Simulation summary

rhombohedral Ge$_3$Si$_{11}$ in R3m, uniaxially strained by +1% along [0001]
functional: GFN1-xTB (tight binding)
hole mass (harmonic mean over directions): 0.236 m_e
energy relative to the unstrained cell: 0.925 meV/atom
uniaxial stress, positive in tension: 1.320 GPa

orthorhombic GeSiO$_4$ in Fmmm
functional: LDA
remark: doubtful
hole mass (harmonic mean over directions): 1.702 m_e